First-principles data

When V₃W₃Al₂ [Pmm2] is calculated with r2SCAN, the per-atom electron population of the occupied V(3d) states is 3.9, the vanadium 3d band centre (filled states only, Fermi level at zero) is -1.39 eV, the per-atom electron population of the occupied W(5d) states is 5.1, the tungsten 5d band centre (filled states only, Fermi level at zero) is -2.33 eV, the per-atom electron population of the occupied Al(3p) states is 2.5 and the aluminum 3p band centre (filled states only, Fermi level at zero) is -2.92 eV. We ran r2SCAN on MgMoSn₄ [I4/mcm] and found that its per-atom electron population of the occupied Mo(4d) states is 5.7, its molybdenum 4d band centre (filled states only, Fermi level at zero) is -1.62 eV, its per-atom electron population of the occupied Sn(5s) states is 1.5, its tin 5s band centre (filled states only, Fermi level at zero) is -6.96 eV, its per-atom electron population of the occupied Sn(5p) states is 2.7 and its tin 5p band centre (filled states only, Fermi level at zero) is -2.89 eV. When C₁₅H₁₂N₄O₂ [P-1] is calculated with r²SCAN+rVV10, the per-atom electron population of the occupied N(2p) states is 2.8 and the centroid of the occupied N 2p PDOS (E_VBM = 0) is -6.03 eV. We ran r2SCAN on Hf₄NSe₅ [C2/m] and found that its per-atom electron population of the occupied Hf(5d) states is 2.5, its hafnium 5d band centre (filled states only, Fermi level at zero) is -3.27 eV, its per-atom electron population of the occupied N(2p) states is 4.1, its nitrogen 2p band centre (filled states only, Fermi level at zero) is -5.56 eV, its per-atom electron population of the occupied Se(4p) states is 4.4 and its selenium 4p band centre (filled states only, Fermi level at zero) is -3.40 eV. We ran r2SCAN on Pt3BBi [C2/m] and found that its per-atom electron population of the occupied Bi(6p) states is 2.9 and its bismuth 6p band centre (filled states only, Fermi level at zero) is -4.40 eV. We ran r2SCAN on ScPd₂AgAl₂ [P-3m1] and found that its per-atom electron population of the occupied Sc(3d) states is 1.7, its scandium 3d band centre (filled states only, Fermi level at zero) is -2.21 eV, its per-atom electron population of the occupied Pd(4d) states is 9.3, its palladium 4d band centre (filled states only, Fermi level at zero) is -3.72 eV, its per-atom electron population of the occupied Ag(4d) states is 9.7 and its silver 4d band centre (filled states only, Fermi level at zero) is -5.64 eV. We ran r2SCAN on Zr₃CBiN [P-3m1] and found that its per-atom electron population of the occupied Zr(4d) states is 2.8, its zirconium 4d band centre (filled states only, Fermi level at zero) is -3.20 eV, its per-atom electron population of the occupied C(2p) states is 3.3, its carbon 2p band centre (filled states only, Fermi level at zero) is -3.39 eV, its per-atom electron population of the occupied Bi(6s) states is 1.7 and its bismuth 6s band centre (filled states only, Fermi level at zero) is -11.86 eV. When NaInTa(PO₄)₃ [R3c] is calculated with r2SCAN, the per-atom electron population of the occupied P(3p) states is 1.0, the centroid of the occupied P 3p PDOS (E_VBM = 0) is -5.14 eV, the per-atom electron population of the occupied O(2p) states is 5.0 and the centroid of the occupied O 2p PDOS (E_VBM = 0) is -2.89 eV.